Computed values

Q: What does vdW-DF2 give for tetragonal MgAg$_2$TiS$_4$ in I$\bar{4}$2m, No. 121?
A: The formation energy per atom is -1.1 eV/atom.

Task: estimate the vdW-DF-cx result for tetragonal Fr$_2$AsCl$_5$ in I4mm, No. 107.
Answer: formation energy per atom -1.5 eV/atom

Task: estimate the revTPSS result for cubic Mn$_2$FeGa (remark: doubtful: it includes the strain energy of another functional's geometry).
Answer: formation energy per atom 0.0 eV/atom

Q: What does PET-OMat-S (machine-learned potential) give for orthorhombic Mo$_2$SnPb$_3$ in Fmm2, No. 42?
A: The formation energy per atom is 0.3 eV/atom.

Task: estimate the rVV10 result for trigonal TiPtS$_3$Se in P3m1, No. 156.
Answer: formation energy per atom -0.9 eV/atom

Q: What does TPSS give for orthorhombic BaSrPb$_2$O$_6$ in Imm2, No. 44 (remark: doubtful: it includes the strain energy of another functional's geometry)?
A: The formation energy per atom is -1.8 eV/atom.

Task: estimate the r2SCAN+D3(BJ) result for rhombohedral CaMgZnWO$_6$ in R3, No. 146.
Answer: formation energy per atom -2.6 eV/atom

Task: estimate the DFT (LDA) result for cubic barium aluminum tantalate (Ba$_2$AlTaO$_6$) in Fm$\bar{3}$m, No. 225.
Answer: formation energy per atom -3.4 eV/atom

Task: estimate the DFT-PBEsol result for rhombohedral Ni$_2$SnPbO$_6$ in R3, No. 146.
Answer: formation energy per atom -1.0 eV/atom

Q: What does hybrid DFT (HSE06) give for Ag2ZnZrTe4 in I-4?
A: The formation energy per atom is -0.5 eV/atom.

Q: What does r2SCAN+D3(BJ) give for monoclinic indium tantalate (InTaO$_4$) in C2/m, No. 12 (remark: doubtful: it includes the strain energy of another functional's geometry)?
A: The formation energy per atom is -2.6 eV/atom.

Task: estimate the DFT-PBEsol result for trigonal LaZrCo$_2$Ga$_2$ in P$\bar{3}$m1, No. 164.
Answer: formation energy per atom -0.5 eV/atom